We ran RPBE//rev-vdW-DF2 on the decomposition of adsorbed Mo(NH2)(CO) to adsorbed Mo(NH2) and CO over the Mo/N-terminated (001) surface of β-Mo2N (remark: this method puts whole depositions too far uphill) and found that its reaction energy (each species adsorbed separately) is 0.50 eV.
We ran HSE06-D3(BJ)//r2SCAN+rVV10 on the reaction GeH3Cl(g) → GeH3* + Cl* (dissociative adsorption) at two bonded surface atoms (bare Si and bare Si) on H-terminated Si(110) except at the reaction site (surface cell area 1.25 nm²) (remark: not checked against measurements) and found that its adsorption energy before reaction (negative if bound) is -0.65 eV and its reaction energy (from the separated reactants to the product) is -2.92 eV.
When a surface Ru atom (bonded to 9 Ru, and to O and C of the adsorbate; level with the adsorbate-free surface's top heavy atom) beside reacted W(CO)6 (split into C5O5W (on Ru) and CO (on Ru)) on bare Ru(0001) (coverage 0.99 per nm²) is calculated with r2SCAN on r2SCAN+rVV10 geometries (remark: other products may be lower), the Bader charge of Ru (ground state) is 0.20 e and the Bader charge of Ru (with the core hole, counting its charge) is -0.11 e.
When bcc Mo(110) with one adsorbed S atom per cell (112 Å² surface cell) is calculated with PBEsol + Boltzmann transport (remark: the same calculation in r2SCAN missed its lab check), the diffuseness 1 - p of electron scattering (share of drift momentum lost, 0 if specular) is 0.280, the added resistivity times thickness per surface of a thick film (averaged over current directions) is 2.87 μΩ cm nm, the added resistivity times thickness per surface of a thick film (current along [001]) is 3.27 μΩ cm nm, the added resistivity times thickness per surface of a thick film (current along [1-10]) is 2.47 μΩ cm nm, the diffuse-scattering cross-section per defect is 19.3 Å² and the rise in resistivity times thickness over the clean surface's, scaled to one defect per nm² is 1.98 μΩ cm nm.
We ran HSE on Rh2As (space group Fm-3m) (remark: not checked against measurements) and found that its Fermi surface area summed over both spins is 29.5 Å⁻², its mean Fermi velocity is 9.97 ×10⁵ m/s and its density of states at the Fermi level is 0.285 states/(eV atom).
We ran r²SCAN on a Ga atom (bonded to 4 O; 3.67 Å from the defect) at an O vacancy holding one H (charge -1; as H on metal; the missing O was bonded to 1 In and 3 Ga; nearest metals Ga at 2.0 Å, Ga at 2.2 Å, Ga at 2.5 Å, In at 2.5 Å and In at 2.9 Å) in amorphous InGaZnO4 (remark: such values missed their lab check; a learned potential made the glass; metals trap two of the electrons, and in HSE06 such forms are almost never as stable as charge +1) and found that its quadrupole coupling C_Q of ⁷¹Ga is 18.3 MHz and its field-gradient asymmetry η is 0.88.
We ran r2SCAN + harmonic transition-state theory on S_i diffusion in W (space group Im-3m) (p(H2S) = p(H2) = 1 bar, assuming a dilute solution and no compound formation) (remark: not checked against measurements; the barrier differs much at the rougher settings that chose the path) and found that its log10 of the permeability in atoms/(m s) (100 °C) is -68.6, its log10 of the permeability in atoms/(m s) (400 °C) is -29.5 and its log10 of the permeability in atoms/(m s) (800 °C) is -11.2.
When a vacuum-separated Hf0.5Zr0.5O2 (001) slab containing 2 cation planes and constructed from the non-centrosymmetric orthorhombic structure (space group Pca2_1) (polarization along the c axis, alternating Hf/Zr layers, OH⁻ added to the positive side and H⁺ to the negative side, 1 of each per 26 Å² surface cell) is calculated with PBEsol on r2SCAN+rVV10 geometries (remark: not checked against measurements; it may have no barrier to the lower form; only metastable), the surface energy (mean of both faces, relative to the crystal and free H2O at 0 K) is 1.08 J/m2 and the energy relative to the bulk monoclinic (P21/c) phase and free H2O at 0 K is 948.6 meV per cation.
When interstitial C segregated to the B20 CoSi(001)/TiN(111) interface with Ti termination of the TiN (1 solute per 1.15 nm², 6:15 surface unit cell match, twist angle 0°, TiN strain 1.5% and -2.4%) is calculated with RPBE (remark: the same calculation in r2SCAN missed its lab check; an idealized interface, with no sites tried inside the TiN; the interface was relaxed in a higher electronic state; the conductor would break within itself first), the Rice-Wang change in the work of separation per solute atom (negative if embrittling) (solute on the CoSi fracture surface) is 1.16 eV.
When the reaction O-[C4H12NSi]* + Mo(NtBu)2(NMe2)2 → O-Mo(NtBu)2(NMe2)* + [C4H12NSi]NMe2 (Mo(NtBu)2(NMe2)2 = bis(tert-butylimido)bis(dimethylamido)molybdenum) at a full inhibitor layer of bis(dimethylamino)dimethylsilane (bound by SiMe2(NMe2)2 + H* → SiC4H12N* + C2H7N; 2.1 per nm²) on amorphous SiO2 film surface with an areal OH density of 4.1/nm² (in-plane cell area 1.45 nm², pressure of the gas 10 Pa) is calculated with transition-state theory on optB88-vdW//r2SCAN+rVV10 (remark: not checked against measurements; from a constrained structure, not a true saddle; one patch of a glass that a learned potential made; the slab has a lower form; with estimated vibrations), the log10 of the net rate per site in s⁻¹, ignoring competing reactions (150 °C) is -20.9, the log10 of the net rate per site in s⁻¹, ignoring competing reactions (250 °C) is -18.4 and the log10 of the net rate per site in s⁻¹, ignoring competing reactions (350 °C) is -16.7.
When a Zn atom (bonded to 4 O; 3.64 Å from the defect) at an O vacancy (charge 0; the missing O was bonded to 2 In and 1 Zn; nearest metals Zn at 1.7 Å, In at 1.7 Å, In at 2.1 Å, In at 3.2 Å and In at 3.4 Å) in amorphous In-Zn oxide (In:Zn = 1:1) is calculated with LAK on r2SCAN geometries (remark: such values missed their lab check; a learned potential made the glass), the quadrupole coupling C_Q of ⁶⁷Zn is -16.0 MHz.
We ran PBEsol on HSE06 geometries on a vacancy of Si in HfSiO4 (space group I41/amd) (charge -2, spin 1, about C2 symmetry, nucleus: O with 2 Hf at 1.93 to 1.98 Å, 2.58 Å from the atom with the most spin, mean of 2 alike) (remark: this charge is never the stable one) and found that its isotropic ¹⁷O hyperfine coupling a is -10.6 MHz, its axial ¹⁷O hyperfine coupling b (A∥ = a + 2b) is -5.74 MHz, its quadrupole coupling eQVzz/h of ¹⁷O is 1.00 MHz and its net spin on the atom (in its Voronoi cell) is 0.099 electrons.